Simulation summary

bare TiN(100), reaction HfCl4 → HfCl3* + Cl* at a full inhibitor layer of aniline (bound by aniline → C6H6N* + ½ H2; 4.5 per nm²), 1.78 nm² cell; r2SCAN+rVV10 (remark: not checked against measurements; from a constrained structure, not a true saddle; the inhibitors move aside, over an unknown barrier); ETS − E(separated reactants) 0.85 eV; barrier height measured from the adsorbed state 1.24 eV; ΔE‡ shift of the TS level by the inhibitor (inhibited − uninhibited, best site on each) 2.90 eV
C (Fd-3m), Al on C's site, in its lowest form at each charge; HSE; ε(0/1-) − Ev 0.90 eV; ∂(ε(0/-1) − E_VBM)/∂P 0 meV/GPa; pressure coefficient of the energy separation from the (0/-1) level up to the CBM 5 meV/GPa
clean (110) surface of RuAl, surface Ru atom (bonded to 6 Al and 4 Ru, and to S of the adsorbate; 0.2 Å above the adsorbate-free surface's top heavy atom) beside intact adsorbed thiophene, at a coverage of 1.00/nm²; RPBE ΔSCF on r2SCAN+rVV10 geometries (remark: its lab check passed, but had no case like this; its calibration, in a metal, may not carry over; at best metastable, as a reacted form is lower); Ru 3d5/2 core-level binding energy relative to EF (calibrated against one experimental peak) 278.92 eV
tellurium–cesium neutral-atom pair in isolation, lowest electronic state found, relative to the separated-atom limit; scalar-relativistic MP2 (remark: not checked against measurements); potential energy of interaction with the atoms 1.4 Å apart 78.44 eV; potential energy of interaction with the atoms 1.5 Å apart 55.41 eV; potential energy of interaction with the atoms 1.6 Å apart 39.04 eV; potential energy of interaction with the atoms 1.8 Å apart 19.34 eV; potential energy of interaction with the atoms 2 Å apart 9.242 eV; potential energy of interaction with the atoms 2.2 Å apart 3.707 eV
amorphous form of InGaZnO₄, In atom (neighbours O at 2.09, 2.11, 2.12, 2.13 and 2.15 Å; nearest metal Ga at 2.93 Å; 2.5 Å from the defect) at an O vacancy (charge +1; the missing O was bonded to 1 In, 1 Ga and 2 Zn; nearest metals Ga at 1.9 Å, Zn at 2.0 Å, In at 2.5 Å, Zn at 2.6 Å and Zn at 3.3 Å); LAK on r2SCAN geometries (remark: not checked against measurements; a learned potential made the glass; it may ionize in a larger cell; the isotropic part lacks core polarization; this form is never the stable one in HSE06); ¹¹⁵In Fermi contact hyperfine coupling 163 MHz; principal ¹¹⁵In hyperfine coupling constant of least magnitude 156 MHz; ¹¹⁵In HFCC (intermediate-magnitude principal component) 157 MHz; strongest principal hyperfine coupling to the indium-115 nucleus 175 MHz
the reaction Ru(C2H5)Cp(CO)2* → Ru(cyclo[CCHCHCHCH])(C2H5)(CO)2* + H* on Ru(10-15) precovered with 8.9 NH per nm², 1.69 nm² cell; optB88-vdW//rev-vdW-DF2 (remark: the same calculation in rev-vdW-DF2 missed its lab check on clean surfaces' barriers; it binds differently on the clean surface); ΔEa,app (covered − clean), with gas-phase reference states 2.50 eV
gas-phase dissociative ionization e⁻ + SiMe(NMe2)2 → Si(NMe2)2 + CH3⁺ + 2 e⁻; B2GP-PLYP-D3(BJ)//ωB97X-D3(BJ) (remark: not checked against measurements); thermochemical onset at 0 K 11.48 eV
regular Si-O bond near the interface of Si4O5N2 on Si(001), 0.7 Å into the Si from interface 1, total charge 0, reaction: Si-O + H2 → Si-H + H-O; HISS (remark: one path at one site in one model; not checked against measurements); activation energy of the forward reaction 1.25 eV; backward barrier 1.53 eV; ΔE = E_final − E_initial -0.28 eV
HfO₂(001) (monoclinic, aminated, 3.8 bridging NH₂ + 3.8 bridging OH per nm²), O atom (bonded to H and C; donating an H bond to O) of intact adsorbed acetic acid, at a coverage of 0.95/nm²; HSE06 ΔSCF on r2SCAN+rVV10 geometries (remark: not checked against measurements; the surface is metastable, as it has a lower form; at best metastable, as a reacted form is lower; a bond of the surface opens); O 1s CLS vs. gaseous AcOH (O site bonded to H and C) -2.82 eV
polar orthorhombic (Pca21) Hf₀.₅Zr₀.₅O₂ with Ca on 3.12% of the cation sites and compensating vacancies on 1.56% of the O sites, Zr₁₆Hf₁₅CaO₆₃ SQS (one configuration), (001) film, in-plane strain 0% biaxial, single domain, long axis labelled 1, polarization axis labelled 3 with its sense taken from the fluorite parent; r²SCAN (remark: not checked against measurements); stiffness matrix element C44 86 GPa; stiffness matrix element C55 80 GPa; stiffness matrix element C66 116 GPa
clean (101̄0) surface of GaN, Hf atom (in C6H18HfN3; bonded to 3 N, and to 2 N of the surface) of the adsorbed product of the step Hf(NMe2)4 → Hf(NMe2)3* + NMe2*, at a coverage of 1.01/nm²; r2SCAN+rVV10 (remark: the product may have lower forms); shortest Hf–N bond 2.07 angstrom; largest bond length d(Hf–N) 2.29 angstrom; length of the shortest bond from hafnium to surface nitrogen 2.13 angstrom; max. Hf-N bond length (adsorbate-substrate) 2.14 angstrom; height relative to the topmost heavy atom of the surface before adsorption 1.6 angstrom
the gas-phase dissociation V(vinyl)Cl3 → V(vinyl)Cl2 + Cl; PBE0-D3(BJ)//ωB97X-D3(BJ) (remark: not checked against measurements); 0 K bond dissociation energy 3.21 eV
ZrCl4 adsorbed on bare wurtzite ZnO(10-10), coverage 0.75 per nm², intact; r2SCAN+rVV10; Q_Bader(adsorbate), net -0.07 e; vacuum-level change caused by the adsorbate 0.39 eV
gas-phase reaction Al(Me-amd)(CH3)2 → Al(CH3)2 + Me-amd, Me-amd: N,N'-dimethylacetamidinate; CCSD(T)//PBE0-D3(BJ) (remark: not checked against measurements; the program warned about an electronic state); heat of reaction, ΔH, at 298 K 519.4 kJ/mol
SiFI₂* → SiI₂* + F* on Ru/Si-terminated RuSi(110) with the CsCl structure; rev-vdW-DF2 (remark: not checked against measurements); reaction energy E_rxn, non-interacting separate adsorbates 1.12 eV
W (#229), interstitial Cl diffusion, Cl in 5-fold W coordination at the rate-determining saddle point for three-dimensional diffusion; r²SCAN; lower vibrational energy ħω of Cl perpendicular to the migration path (host atoms fixed) 62 meV; energy ħω of the higher of the two Cl modes transverse to the diffusion path (frozen lattice) 73 meV
reaction MoH(Cp)* → Mo(Cp)* + H* on Mo/N-terminated β-Mo2N(001); r2SCAN+rVV10//rev-vdW-DF2 (remark: the same calculation in rev-vdW-DF2 missed its lab check); activation energy from the adsorbed reactant 0.65 eV
CH3CHO adsorbed on Ir(211); RPBE//rev-vdW-DF2 (remark: the same calculation in rev-vdW-DF2 missed its lab check on binding energies); Gibbs adsorption energy within the harmonic approximation at 200 °C and 10 Pa 0.48 eV; Gibbs adsorption energy within the harmonic approximation at 300 °C and 10 Pa 0.75 eV; Gibbs adsorption energy within the harmonic approximation at 400 °C and 10 Pa 1.02 eV
bond scission of adsorbed CH₃CH₂C that gives CH₃CHC* and H* on molybdenum (110); r2SCAN+rVV10//rev-vdW-DF2 (remark: not checked against measurements); reaction energy E_rxn, non-interacting separate adsorbates -0.22 eV
NbN (#187), vacancy-mediated Nb self-diffusion, self-diffusion, μ limits set by elemental reference phases or by vacancy formation energy reaching zero, no competing compounds included; PBEsol on r2SCAN geometries (remark: the same calculation in r2SCAN missed its lab check; diffusion in real samples may be far faster); diffusion activation energy at the equilibrium vacancy concentration under Nb-rich conditions 6.85 eV; diffusion activation energy at the equilibrium vacancy concentration under N-rich conditions 4.19 eV
bare Pt(111) surface, reaction Mo(PhEt)2 → Mo(PhEt)* + PhEt* (Mo(PhEt)2 = bis(ethylbenzene)molybdenum), in-plane cell area 1.07 nm²; r2SCAN+rVV10 (remark: this method missed its lab check on barriers; a structure isn't fully relaxed; from a constrained structure, not a true saddle; its electronic state is in doubt); ETS − E(separated reactants) -2.96 eV
gas-phase ion-pair formation e⁻ + TeMeCl → TeMe⁺ + Cl⁻ + e⁻; ωB97M-V//ωB97X-D3(BJ) (remark: not checked against measurements); thermochemical onset at 0 K 7.39 eV
reaction NbFCl₄(g) + e⁻ → NbCl₄⁺(g) + F(g) + 2e⁻; PBE0-D3(BJ)//ωB97X-D3(BJ) (remark: not checked against measurements); thermochemical onset at 0 K 12.18 eV
aqueous cleavage of the Si-O bond of Si(C2H5)(OH)2-OSiH3 (a cluster model of a low-k film or a silane's monolayer) by H3PO4, 3 additional explicit water molecules, 1 M etchant, associative mechanism; r2SCAN-D4/SMD//B3LYP-D4 (remark: this method missed its lab check); ΔG(separated reactants → reactant complex) at 25 °C 11.6 kJ/mol; relative Gibbs energy of TS1 (Si-O bond forming and H transfer, 25 °C, separated reactants taken as zero) 73.3 kJ/mol; Gibbs free energy of the intermediate (adduct) relative to the separated reactants at 25 °C 56.8 kJ/mol; Gibbs energy change from the separated reactants to transition state 2 (Si–O bond scission accompanied by 3 hydrogen transfers) at 25 °C 75.9 kJ/mol; G_rel of the product complex (25 °C, reference: infinitely separated reactants) 24.1 kJ/mol
CoCl₂ (101̄4) surface, top Co atom (originally bonded to 5 Cl) carrying 2 CH3 (the surface has 2 Cl fewer), 1.49 nm² slab cell; r2SCAN+rVV10 (remark: its electronic state is in doubt); atoms-in-molecules (AIM) Bader charge of Co 1.00 e; total net charge on the ligands (Bader) -0.32 e; displacement of the Co atom toward the vacuum 0.19 angstrom; shortest Co–surface bond length 2.42 angstrom; number of surface atoms still bonded to the Co atom 3
the reaction Ni(CH3N(CH3)CH2C(CH3)O)* → Ni* + CH3N(CH3)CH2C(CH3)O* on Al/Ni-terminated NiAl(110); r2SCAN+rVV10//rev-vdW-DF2 (remark: this method puts whole depositions too far uphill); reaction energy E_rxn, non-interacting separate adsorbates 0.41 eV
unimolecular decomposition of AsOCl₃(g) to AsCl₃(g) and O(g); ωB97M-V//ωB97X-D3(BJ) (remark: not checked against measurements); 0 K bond dissociation energy 2.86 eV
transition structure for forming Al(CH₃CH)(C₂H₅)₂ and CH₄ from Al(C₂H₅)₃ and CH₃ by gas-phase abstraction, doublet pathway; ωB97X-D3(BJ); imaginary frequency magnitude 1484 cm-1; Hirshfeld charge of the first reactant fragment 0.01 e; spin density summed over the first reactant's atoms 0.43
the reaction SiH3I* → SiH2I* + H* on Si-terminated TaSi2(10-12); r2SCAN+rVV10//rev-vdW-DF2 (remark: the same calculation in rev-vdW-DF2 missed its lab check; it probably has a faster way to split; the saddle is mainly another motion than the bond's breaking); activation energy from the adsorbed reactant 0.10 eV; transition-state energy relative to the gas-phase reactant -0.33 eV
aqueous conversion of [Ce(OH)(H2O)7]²⁺ (dodecahedral, doublet) to [Ce(OH)(H2O)5]²⁺ (octahedral, doublet), H₂O(l) used to balance the equation; LC-ωPBE-D3(BJ)/SMD//B3LYP-D4 with no outer waters (remark: not checked against measurements); standard Gibbs energy difference (products − reactants) at 25 °C -2.2 kJ/mol
the gas-phase dissociation LiCl → Li + Cl; PBE0-D3(BJ)//ωB97X-D3(BJ) (remark: not checked against measurements); 0 K bond dissociation energy 4.62 eV
CH₃CHC(ads) → CH₂CHC(ads) + H(ads) on Si-terminated IrSi(011) (axes b < a < c); optB88-vdW//rev-vdW-DF2 (remark: the same calculation in rev-vdW-DF2 missed its lab check); activation energy from the adsorbed reactant 0.97 eV